Computed values

At the r2SCAN meta-GGA level, MgCdZn3S5 (R3m) shows a calculated smallest direct gap of 2.309 eV.
According to r2SCANh, K2HSCl (No. 11) has a calculated smallest direct gap of 4.747 eV.
According to HSE06 hybrid DFT, SnSiO4 (I-4) (at 7.5 GPa) has a calculated smallest direct gap of 5.370 eV.
According to r2SCAN meta-GGA, GaIn3P3As (No. 6) has a calculated smallest direct gap of 0.856 eV.